Compound, Space group, Method, GaAl3O6–GaSc3O6 mixing energy (R3 endmembers as reference) [meV/atom]
ordered Ga0.5Al0.5ScO3, R3, PBEsol, 16.24